DFT results

crystal, case, method, remark, result
4H-SiC, "Ge dopant on a Si site paired with a vacant C site, on a hexagonal Si lattice site and a quasi-cubic C lattice site, total spin moment 1 μB in the +1 charge state and 0 μB in the 0 charge state", DD-r2SCAN + one-dimensional multiphonon theory with HSE06 coupling, "a lower electronic state was found; such values missed their lab check badly, and real capture can be far faster", "direct multiphonon-emission cross section for valence-band hole capture at 300 K, q = 0 1.1e-19 cm²"
a-SnO2:H_i, "charge state q = -1, hydroxyl with r(O–Sn) = 2.13, 2.30 Å and r(H···O) = 1.81 Å to the next O", DFT (r2SCAN), a learned potential made the glass; this method's wavenumbers just missed their lab check, harmonic O-H stretching frequency 3348 cm⁻¹; O–H bond length 0.984 Å; H Bader charge 0.60 e
"Y,Cl-codoped t-ZrO2 (P42/nmc) with 3.12% Y on the cation sublattice and 1.56% Cl on the anion sublattice", "0 GPa, Zr31YO63Cl quasirandom supercell, single configuration", hybrid DFT (HSE06), "not checked against measurements; the tetragonal cell is distorted, and is tetragonal only on average; the cell is held, and may deform if free", ε∞ (mean) 4.63
a-In–Ga–Zn–O with cation ratio In:Ga:Zn = 1:3:6, "In atom (bonded to 5 O at 2.10 to 2.29 Å), non-defective cell, melt-quench realization 7", DFT (r2SCAN), "such values missed their lab check, which had only other elements; a learned potential made the glass", QCC C_Q for In-115 154 MHz; asymmetry parameter of the nuclear quadrupole interaction 0.44